Computed values

[DFT-r2SCAN] Gd₂O₂Se (space group P-3m1, no. 164): enthalpy of formation = -3.34 eV/atom
[DFT-r2SCAN] RbNa₂BO₃ (space group Pmmn, no. 59): enthalpy of formation = -2.14 eV/atom